Computed values

Within r2SCAN+U, triclinic LiNpO2(AsO4) (space group No. 2) is found to have an As 4p PDOS per atom integrated over occupied states of 1.1, an As 4p-band center vs. VBM (occupied states) of -4.75 eV, an O 2p PDOS per atom integrated over occupied states of 4.7 and an O 2p-band center vs. VBM (occupied states) of -2.43 eV.
orthorhombic LaGa2Al (space group No. 63) was studied in r2SCAN, where its La 5d PDOS per atom integrated over occupied states equals 2.3, its occupied La 5d band centre relative to EF equals -2.02 eV, its La 4f PDOS per atom integrated over occupied states equals 0.1, its occupied La 4f band centre relative to EF equals -1.35 eV, its Ga 4s PDOS per atom integrated over occupied states equals 1.1 and its occupied Ga 4s band centre relative to EF equals -5.88 eV.
Pb3GeBr8 (space group R-3m) was studied in r2SCAN+rVV10, where its Br 4p PDOS per atom integrated over occupied states equals 5.3 and its Br 4p-band center vs. VBM (occupied states) equals -1.94 eV.
Within r2SCAN, tetragonal argentic oxide (space group No. 88) is found to have an Ag 4d PDOS per atom integrated over occupied states of 9.4, an Ag 4d-band center vs. VBM (occupied states) of -3.57 eV, an O 2p PDOS per atom integrated over occupied states of 5.0 and an O 2p-band center vs. VBM (occupied states) of -3.60 eV.
Within r2SCAN, orthorhombic Nb3Mn (space group No. 63) is found to have a Nb 4d PDOS per atom integrated over occupied states of 4.3, an occupied Nb 4d band centre relative to EF of -1.89 eV, a Mn 3d PDOS per atom integrated over occupied states of 5.6 and an occupied Mn 3d band centre relative to EF of -2.40 eV.
rhombohedral Li8HgGa2 (space group No. 166) was studied in r2SCAN, where its Hg 5d PDOS per atom integrated over occupied states equals 10, its occupied Hg 5d band centre relative to EF equals -7.60 eV, its Ga 4s PDOS per atom integrated over occupied states equals 1.4, its occupied Ga 4s band centre relative to EF equals -5.93 eV, its Ga 4p PDOS per atom integrated over occupied states equals 3.0 and its occupied Ga 4p band centre relative to EF equals -1.56 eV.
Within r2SCAN+rVV10, C22H30N4O6 (space group P-1) is found to have a N 2p PDOS per atom integrated over occupied states of 3.1 and a N 2p-band center vs. VBM (occupied states) of -5.19 eV.
tetragonal HfZr2NbO (space group No. 123) was studied in r2SCAN, where its O 2p PDOS per atom integrated over occupied states equals 4.8 and its occupied O 2p band centre relative to EF equals -7.57 eV.
Within r2SCAN, tetragonal V2Ir3Ga (space group No. 123) is found to have a Ga 4p PDOS per atom integrated over occupied states of 2.3 and an occupied Ga 4p band centre relative to EF of -5.22 eV.
trigonal Ba3MgRe2N6 (space group No. 164) was studied in r2SCAN, where its Ba 5p PDOS per atom integrated over occupied states equals 6.0, its Ba 5p-band center vs. VBM (occupied states) equals -12.46 eV, its Re 5d PDOS per atom integrated over occupied states equals 4.7, its Re 5d-band center vs. VBM (occupied states) equals -3.65 eV, its N 2p PDOS per atom integrated over occupied states equals 4.3 and its N 2p-band center vs. VBM (occupied states) equals -2.85 eV.
MgCo2(PO4)2F2 (space group P-1) was studied in r2SCAN+U, where its Co 3d PDOS per atom integrated over occupied states equals 6.7, its Co 3d-band center vs. VBM (occupied states) equals -4.94 eV, its P 3p PDOS per atom integrated over occupied states equals 1.0, its P 3p-band center vs. VBM (occupied states) equals -5.03 eV, its O 2p PDOS per atom integrated over occupied states equals 5.1 and its O 2p-band center vs. VBM (occupied states) equals -2.90 eV.
monoclinic YFeSi2 (space group No. 11) was studied in r2SCAN, where its Y 4d PDOS per atom integrated over occupied states equals 2.3, its occupied Y 4d band centre relative to EF equals -2.78 eV, its Fe 3d PDOS per atom integrated over occupied states equals 7.1, its occupied Fe 3d band centre relative to EF equals -1.80 eV, its Si 3p PDOS per atom integrated over occupied states equals 2.9 and its occupied Si 3p band centre relative to EF equals -3.64 eV.
monoclinic La4Pt2In5 (space group No. 10) was studied in r2SCAN, where its La 5d PDOS per atom integrated over occupied states equals 2.1, its occupied La 5d band centre relative to EF equals -2.38 eV, its La 4f PDOS per atom integrated over occupied states equals 0.2, its occupied La 4f band centre relative to EF equals -1.80 eV, its Pt 5d PDOS per atom integrated over occupied states equals 8.9 and its occupied Pt 5d band centre relative to EF equals -3.45 eV.
monoclinic strontium magnesium diphosphate (space group No. 14) was studied in r2SCAN, where its P 3p PDOS per atom integrated over occupied states equals 1.1, its P 3p-band center vs. VBM (occupied states) equals -4.85 eV, its O 2p PDOS per atom integrated over occupied states equals 5.1 and its O 2p-band center vs. VBM (occupied states) equals -2.45 eV.
Within r2SCAN+rVV10, triclinic BaAg2RuBr8 (space group No. 2) is found to have an Ag 4d PDOS per atom integrated over occupied states of 9.9, an Ag 4d-band center vs. VBM (occupied states) of -2.42 eV, a Ba 5p PDOS per atom integrated over occupied states of 6.0, a Ba 5p-band center vs. VBM (occupied states) of -12.20 eV, a Ru 4d PDOS per atom integrated over occupied states of 6.6 and a Ru 4d-band center vs. VBM (occupied states) of -2.95 eV.
monoclinic ZnSbO2Cl (space group No. 11) was studied in r2SCAN+rVV10, where its O 2p PDOS per atom integrated over occupied states equals 5.1, its O 2p-band center vs. VBM (occupied states) equals -3.78 eV, its Cl 3p PDOS per atom integrated over occupied states equals 5.6 and its Cl 3p-band center vs. VBM (occupied states) equals -2.51 eV.
hexagonal CaRh3GaSi (space group No. 187) was studied in r2SCAN, where its Rh 4d PDOS per atom integrated over occupied states equals 8.5, its occupied Rh 4d band centre relative to EF equals -2.46 eV, its Ga 4s PDOS per atom integrated over occupied states equals 1.2, its occupied Ga 4s band centre relative to EF equals -6.98 eV, its Ga 4p PDOS per atom integrated over occupied states equals 2.2 and its occupied Ga 4p band centre relative to EF equals -3.25 eV.
Within r2SCAN, monoclinic PtInGa3 (space group No. 11) is found to have a Pt 5d PDOS per atom integrated over occupied states of 8.9, an occupied Pt 5d band centre relative to EF of -4.25 eV, an In 5s PDOS per atom integrated over occupied states of 1.2, an occupied In 5s band centre relative to EF of -4.95 eV, an In 5p PDOS per atom integrated over occupied states of 1.7 and an occupied In 5p band centre relative to EF of -3.97 eV.
Mg2InBi (space group P4/mmm) was studied in r2SCAN+rVV10, where its Bi 6p PDOS per atom integrated over occupied states equals 4.0 and its occupied Bi 6p band centre relative to EF equals -3.23 eV.
Y3IrPd2Al3 (space group P-62m) was studied in r2SCAN, where its Y 4d PDOS per atom integrated over occupied states equals 2.0, its occupied Y 4d band centre relative to EF equals -2.40 eV, its Ir 5d PDOS per atom integrated over occupied states equals 8.1, its occupied Ir 5d band centre relative to EF equals -2.90 eV, its Pd 4d PDOS per atom integrated over occupied states equals 9.3 and its occupied Pd 4d band centre relative to EF equals -3.65 eV.
LiTlHfF6 (space group P-31c) was studied in r2SCAN, where its Tl 6s PDOS per atom integrated over occupied states equals 1.9, its Tl 6s-band center vs. VBM (occupied states) equals -1.21 eV, its Tl 6p PDOS per atom integrated over occupied states equals 0.3, its Tl 6p-band center vs. VBM (occupied states) equals -3.08 eV, its Hf 5d PDOS per atom integrated over occupied states equals 1.5 and its Hf 5d-band center vs. VBM (occupied states) equals -3.80 eV.
orthorhombic NiZn5 (space group No. 38) was studied in r2SCAN, where its Ni 3d PDOS per atom integrated over occupied states equals 9.1, its occupied Ni 3d band centre relative to EF equals -1.73 eV, its Zn 3d PDOS per atom integrated over occupied states equals 10 and its occupied Zn 3d band centre relative to EF equals -7.88 eV.
Within r2SCAN, Ni3Zn2In (space group P4/mmm) is found to have a Ni 3d PDOS per atom integrated over occupied states of 9.0, an occupied Ni 3d band centre relative to EF of -1.76 eV, a Zn 3d PDOS per atom integrated over occupied states of 10, an occupied Zn 3d band centre relative to EF of -7.39 eV, an In 5s PDOS per atom integrated over occupied states of 1.1 and an occupied In 5s band centre relative to EF of -6.89 eV.
Within r2SCAN, rhombohedral MgRh4Zn2Sn (space group No. 166) is found to have a Sn 5p PDOS per atom integrated over occupied states of 2.8 and an occupied Sn 5p band centre relative to EF of -4.17 eV.